Calculated properties

| compound | symmetry | system | theory | remark | result |
|---|---|---|---|---|---|
| InGa5Te3Se3 | - | Te_Ga⁰ (site 5 of 5) in a sheet, 36-atom host supercell, chemical potentials taken from the elemental phases | HSE06 | doubtful: it includes the strain energy of another functional's geometry | defect formation energy 2.62 eV |
| La2CoPtO6 | P21/c, no. 14 | - | PET-OMat-S (machine-learned potential) | - | minimum optical phonon frequency ω_min at the Γ point (imaginary modes negative) 77.31 1/cm |
| FeMn5Pt4 | Amm2, no. 38 | - | PET-OMat-S (machine-learned potential) | doubtful: it relaxed to a cell whose proportions differ from the given one's by over 8% | formation energy per atom -0.13 eV per atom |
| Cs2KRhCl6 | Fm-3m, no. 225 | Tl_K, 1/4 substitution | DD-r2SCANH | - | calculated widest DOS gap near the Fermi level E_F 5.306 eV; calculated energy separation between the highest filled and lowest empty states 5.306 eV |
| W6PdIr | Pm-3, no. 200 | - | r2SCAN | - | mean atomic volume 15.6 Å³ per atom |
| La3PdGe3 | Imm2, no. 44 | Va_Ge⁰ (next to 2 Ge), calculated in a cell of 35 atoms | HSE06 | - | density of states within about 0.4 eV of the Fermi energy 0.584 states/eV per atom |
| Heusler MnCo2Si | Fm-3m, no. 225 | As_Mn, 1/8 substitution | PBEsol+DMFT | - | maximum long-time d-shell magnetic moment in the paramagnetic phase 3.351 Bohr magnetons; max. d-shell μ_inst 3.539 Bohr magnetons |
| FePdNi4 | C2/m, no. 12 | - | HSE06 | - | density of states within about 0.2 eV of the Fermi energy 0.286 states/eV per atom; near-E_F spin polarization -26.43 %; maximum local spin moment 3.496 Bohr magnetons |
| ordered In0.5Ga0.5Sb | C222, no. 21 | Va_Ga⁰ (site 2 of 2), calculated in a cell of 36 atoms | r2SCAN+rVV10 | - | density of states within about 0.4 eV of the Fermi energy 0.393 states/eV per atom |
| Rh2Si | Pnma, no. 62 | Al_Si, 1/8 substitution | SG4 | doubtful: it includes the strain energy of another functional's geometry | ΔE_sub 0.44 eV |
| Cu6Hf2ZrAs6 | P-31m | - | SG4 | doubtful: it includes the strain energy of another functional's geometry | formation energy referenced to the P-3m1 phases of Cu2HfAs2 and Cu2ZrAs2 0.031 meV/atom |
| ordered Mg0.5Cd0.5S | P-4m2, no. 115 | Va_S⁰, calculated in a cell of 32 atoms | RS-DDH | - | calculated widest DOS gap near the Fermi level E_F 3.357 eV; calculated energy separation between the highest filled and lowest empty states 3.357 eV |
| GaAl3As3Sb | P3m1, no. 156 | - | PBEsol | - | minimum optical phonon frequency ω_min at the Γ point (imaginary modes negative) 42.21 1/cm |
| Pb2SnS3 | Imm2, no. 44 | (010) facet, 8.8-Å-thick slab | HSE06 | - | ionization energy 3.94 eV |
| MgCu4P2 | P42/mnm, no. 136 | (001) facet, 3.7-Å-thick slab | PBEsol | - | surface energy 0.98 J/m² |
| Tl2CuAsO4 | P21, no. 4 | Si_As, 1/4 substitution | r2SCAN | - | cell spin magnetic moment 1 Bohr magnetons; maximum local spin moment 0.420 Bohr magnetons |